Simulation summary

ilmenite-type O₃SbTl (R3̄) by r2SCAN+rVV10 -> isochoric specific heat at 298 K 0.259 J/(g K)
K2CoSe2 (Ibam) by r2SCAN+rVV10 -> isochoric specific heat at 298 K 0.407 J/(g K)
HfO₅Y₂ (Cmcm) by r2SCAN -> isochoric specific heat at 298 K 0.361 J/(g K)
F₆Rb₂Zr (P3̄m1) by r2SCAN -> isochoric specific heat at 298 K 0.529 J/(g K)
Bi₃InS₆ (R3m) by r2SCAN+rVV10 -> isochoric specific heat at 298 K 0.252 J/(g K)
Na₂O₅Si₂ (P2₁/c) by r2SCAN -> isochoric specific heat at 298 K 0.839 J/(g K)
C₄H₉NaO₇ (P1̄) by r2SCAN+rVV10 -> isochoric specific heat at 298 K 1.28 J/(g K)
F₃FeNa (Pnma) by r2SCAN+U -> isochoric specific heat at 298 K 0.811 J/(g K)